DFT results

DFT (r2SCAN) predicts that an In atom (bonded to 6 O; 2.97 Å from the defect) at interstitial H (charge -1; as H on metal; nearest metals Ga at 1.6 Å, Zn at 2.4 Å, Zn at 2.4 Å, Zn at 2.8 Å and In at 3.0 Å) in InGaZnO4 in a low-density amorphous state at 5.24 g/cm³ (remark: not checked against measurements; a learned potential made the glass; usually not the lowest form at this charge; without the cell's charged background, about 0.2 eV higher per unit of positive charge; with the core hole its sign may differ) has an initial-state chemical shift of the In 1s binding energy from its mean in the defect-free film of -0.49 eV and a ΔEB(In 1s, initial state) with respect to the same site in the defect-free cell of -0.19 eV.
DFT (r2SCAN) gives an In atom (bonded to 5 O; to 6 O without the defect; 2.30 Å from the defect) at an O vacancy (charge 0; the missing O was bonded to 2 In and 2 Ga; nearest metals Ga at 1.5 Å, In at 1.9 Å, In at 2.3 Å, Ga at 2.5 Å and Ga at 3.4 Å) in a-In-Ga-O (cation ratio In:Ga = 1:2) (remark: not checked against measurements; a learned potential made the glass; with the core hole its sign may differ) an initial-state chemical shift of the In 1s binding energy from its mean in the defect-free film of -0.27 eV and a ΔEB(In 1s, initial state) with respect to the same site in the defect-free cell of 0.44 eV.
DFT (r2SCAN) predicts that an In atom (with a share of the trapped electrons; neighbours O at 2.13, 2.21, 2.29 and 2.36 Å; nearest metal Zn at 2.83 Å; 1.67 Å from the defect) at an O vacancy (charge 0; the missing O was bonded to 2 In and 1 Zn; nearest metals Zn at 1.7 Å, In at 1.7 Å, In at 2.1 Å, In at 3.2 Å and In at 3.4 Å) in a-In-Zn-O (cation ratio In:Zn = 1:1) (remark: not checked against measurements; a learned potential made the glass; with the core hole its sign may differ) has an initial-state chemical shift of the In 1s binding energy from its mean in the defect-free film of 0.48 eV and a ΔEB(In 1s, initial state) with respect to the same site in the defect-free cell of 0.46 eV.
DFT (r2SCAN) gives an In atom (neighbours O at 2.10, 2.18, 2.20, 2.24 and 2.27 Å; H at 1.87 Å; nearest metal In at 2.98 Å; 1.87 Å from the defect) at an O vacancy holding two H (charge 0; as two H on metals; the missing O was bonded to 3 In; nearest metals In at 1.9 Å, In at 2.2 Å, In at 2.3 Å, Zn at 2.9 Å and Zn at 3.2 Å) in a-InGaZnO (In:Ga:Zn = 4:2:3) (remark: not checked against measurements; a learned potential made the glass; with the core hole its sign may differ) an initial-state chemical shift of the In 1s binding energy from its mean in the defect-free film of -0.10 eV and a ΔEB(In 1s, initial state) with respect to the same site in the defect-free cell of 0.33 eV.
DFT (r2SCAN) gives an In atom (bonded to 5 O; 3.13 Å from the defect) at interstitial H (charge +1; as a hydroxyl; nearest metals In at 2.7 Å, In at 2.8 Å, In at 3.1 Å, In at 3.2 Å and In at 3.2 Å) in amorphous In2O3 (remark: not checked against measurements; a learned potential made the glass; includes a lasting rearrangement of the glass; without the cell's charged background, about 0.2 eV higher per unit of positive charge; with the core hole its sign may differ) an initial-state chemical shift of the In 1s binding energy from its mean in the defect-free film of -0.21 eV and a ΔEB(In 1s, initial state) with respect to the same site in the defect-free cell of 0.31 eV.
DFT (r2SCAN) gives an In atom (with a share of the trapped electrons; neighbours O at 2.13, 2.15, 2.18 and 2.59 Å; nearest metal In at 2.91 Å; 4.44 Å from the defect) at interstitial H (charge -1; as a hydroxyl; nearest metals Ga at 2.4 Å, In at 2.4 Å, Zn at 2.6 Å, In at 2.8 Å and In at 3.1 Å) in a-InGaZnO (In:Ga:Zn = 10:1:1) (remark: not checked against measurements; a learned potential made the glass; metals trap two of the electrons, and in HSE06 such forms are almost never as stable as charge +1; includes a lasting rearrangement of the glass; without the cell's charged background, about 0.2 eV higher per unit of positive charge; with the core hole its sign may differ) an initial-state chemical shift of the In 1s binding energy from its mean in the defect-free film of 0.45 eV and a ΔEB(In 1s, initial state) with respect to the same site in the defect-free cell of 0.29 eV.
DFT (r2SCAN) gives an In atom (with a share of the trapped electrons; neighbours O at 2.07, 2.18, 2.22, 2.31 and 2.48 Å; nearest metal In at 2.87 Å; 4.16 Å from the defect) at interstitial H (charge -1; as a hydroxyl; nearest metals Zn at 2.5 Å, Ga at 2.5 Å, In at 2.7 Å, In at 2.8 Å and Ga at 3.0 Å) in a-InGaZnO (In:Ga:Zn = 3:2:1) (remark: not checked against measurements; a learned potential made the glass; metals trap two of the electrons, and in HSE06 such forms are almost never as stable as charge +1; without the cell's charged background, about 0.2 eV higher per unit of positive charge; with the core hole its sign may differ) an initial-state chemical shift of the In 1s binding energy from its mean in the defect-free film of 0.26 eV and a ΔEB(In 1s, initial state) with respect to the same site in the defect-free cell of 0.51 eV.
DFT (r2SCAN) predicts that an In atom (bonded to 5 O; 3.32 Å from the defect) at interstitial H (charge -1; as a hydroxyl; nearest metals In at 2.4 Å, Zn at 2.5 Å, In at 2.5 Å, In at 2.8 Å and In at 2.9 Å) in amorphous In-Ga-Zn oxide (In:Ga:Zn = 4:1:1) (remark: not checked against measurements; a learned potential made the glass; metals trap two of the electrons, and in HSE06 such forms are almost never as stable as charge +1; includes a lasting rearrangement of the glass; without the cell's charged background, about 0.2 eV higher per unit of positive charge; with the core hole its sign may differ) has an initial-state chemical shift of the In 1s binding energy from its mean in the defect-free film of -0.25 eV and a ΔEB(In 1s, initial state) with respect to the same site in the defect-free cell of -0.11 eV.